{"formula": "alpha-Al2O3", "case": "C_i, charge +3, spin 1/2, about C1 symmetry, nucleus: O with 4 Al at 1.85 to 2.01 Å, 2.49 Å from the atom with the most spin", "xc": "r2SCAN on HSE06 geometries", "remark": "a lower, rearranged state exists", "quadrupole coupling eQVzz/h of ¹⁷O [MHz]": 2.29, "net spin on the atom (in its Voronoi cell) [electrons]": 0.035}
{"formula": "InGaZnO4", "sg": "P2/m, No. 10", "case": "P_O, Ga and Zn ordered in rows, charge +2, spin 1/2, on the O site with 2 Ga and 2 Zn at a mean 2.03 Å, about C1 symmetry, nucleus: O with 2 Ga at 1.94 to 1.96 Å and 2 Zn at 1.99 to 2.07 Å, 3.26 Å from the atom with the most spin", "xc": "r2SCAN on HSE06 geometries", "remark": "this charge is never the stable one", "quadrupole coupling eQVzz/h of ¹⁷O [MHz]": 3.09, "net spin on the atom (in its Voronoi cell) [electrons]": 0.051}
{"formula": "cubic In2O3", "case": "H_i–F_i complex, charge +1, spin 1/2, about C1 symmetry, nucleus: O with 4 In at 2.09 to 2.40 Å, 2.45 Å from the atom with the most spin", "xc": "r2SCAN on HSE06 geometries", "remark": "the defect's images may have set the spin's place", "quadrupole coupling eQVzz/h of ¹⁷O [MHz]": -5.64, "net spin on the atom (in its Voronoi cell) [electrons]": 0.359}
{"formula": "m-HfO2", "case": "B_i, charge -2, spin 1/2, about C1 symmetry, nucleus: O with 4 Hf at 2.12 to 2.27 Å, 2.64 Å from the atom with the most spin", "xc": "r2SCAN on HSE06 geometries", "remark": "this charge is never the stable one", "quadrupole coupling eQVzz/h of ¹⁷O [MHz]": 0.97, "net spin on the atom (in its Voronoi cell) [electrons]": 0.071}
{"formula": "α-quartz SiO2", "case": "H_i–H_i complex, charge -1, spin 1/2, about C2 symmetry, nucleus: O with 2 Si at 1.60 to 1.63 Å, 2.78 Å from the atom with the most spin, mean of 2 alike", "xc": "r2SCAN on HSE06 geometries", "remark": "this charge is never the stable one", "quadrupole coupling eQVzz/h of ¹⁷O [MHz]": -5.24, "net spin on the atom (in its Voronoi cell) [electrons]": 0.009}
{"formula": "rutile (TiO2)", "case": "Fe_Ti, charge +2, spin 2, about Cs symmetry, nucleus: O with 3 Ti at 1.91 to 2.01 Å, 4.09 Å from the atom with the most spin, mean of 2 alike", "xc": "PBEsol on HSE06 geometries", "remark": "the sign means little, as η is near 1", "quadrupole coupling eQVzz/h of ¹⁷O [MHz]": 0.80}
{"formula": "HfZrO4", "sg": "Pc", "case": "interstitial N, polar orthorhombic phase, Hf and Zr in alternate (001) planes, charge -2, spin 1/2, about C1 symmetry, nucleus: O with 1 N at 2.05 Å, 3 Zr at 2.12 to 2.75 Å and 1 Hf at 2.14 Å, part of the defect, 2.05 Å from the atom with the most spin", "xc": "PBEsol on HSE06 geometries", "remark": "this charge is never the stable one; the sign means little, as η is near 1", "quadrupole coupling eQVzz/h of ¹⁷O [MHz]": -3.12}
{"formula": "α-quartz GeO2", "sg": "P3_121, No. 152", "case": "H_i, charge 0, spin 1/2, about C1 symmetry, nucleus: O with 1 H at 0.98 Å and 1 Ge at 1.78 Å, 2.24 Å from the atom with the most spin", "xc": "r2SCAN on HSE06 geometries", "remark": "this charge is never the stable one", "quadrupole coupling eQVzz/h of ¹⁷O [MHz]": 7.27, "net spin on the atom (in its Voronoi cell) [electrons]": 0.104}
{"formula": "wurtzite ZnO", "sg": "P63mc", "case": "vacancy of O next to a vacancy of Zn, charge +1, spin 1/2, about C1 symmetry, nucleus: O with 3 Zn at 1.89 to 1.90 Å, 3.5 Å from the atom with the most spin", "xc": "r2SCAN on HSE06 geometries", "quadrupole coupling eQVzz/h of ¹⁷O [MHz]": 2.38, "net spin on the atom (in its Voronoi cell) [electrons]": 0.074}
{"formula": "monoclinic ZrO2", "case": "V_O–C_O complex, charge -1, spin 1/2, on the O site with 4 Zr at a mean 2.21 Å and the O site with 3 Zr at a mean 2.09 Å, about C1 symmetry, nucleus: O with 3 Zr at 2.04 to 2.16 Å, 3.79 Å from the atom with the most spin", "xc": "r2SCAN on HSE06 geometries", "quadrupole coupling eQVzz/h of ¹⁷O [MHz]": 0.76, "net spin on the atom (in its Voronoi cell) [electrons]": 0.030}
{"formula": "zircon-type HfSiO4", "case": "F_O, charge 0, spin 1/2, about Cs symmetry, nucleus: O with 1 Si at 1.62 Å and 2 Hf at 2.10 to 2.30 Å, 1.62 Å from the atom with the most spin, mean of 2 alike", "xc": "DD-PBE0 on HSE06 geometries", "remark": "this charge is never the stable one; the sign means little, as η is near 1", "quadrupole coupling eQVzz/h of ¹⁷O [MHz]": 2.94}
{"formula": "β-Ga2O3", "sg": "C2/m", "case": "Mg on Ga's site, charge +1, spin 1, on the Ga site with 6 O at a mean 2.00 Å, about C1 symmetry, nucleus: O with 2 Ga at 1.90 Å and 1 Mg at 2.07 Å, 3.0 Å from the atom with the most spin", "xc": "r2SCAN on HSE06 geometries", "quadrupole coupling eQVzz/h of ¹⁷O [MHz]": -5.25, "net spin on the atom (in its Voronoi cell) [electrons]": 0.508}
{"formula": "Si2N2O", "sg": "Cmc2_1, No. 36", "case": "V_N–Al_Si complex, charge -1, spin 1/2, about C1 symmetry, nucleus: O with 2 Si at 1.62 to 1.65 Å, 1.65 Å from the atom with the most spin", "xc": "r2SCAN on HSE06 geometries", "quadrupole coupling eQVzz/h of ¹⁷O [MHz]": -4.87, "net spin on the atom (in its Voronoi cell) [electrons]": 0.035}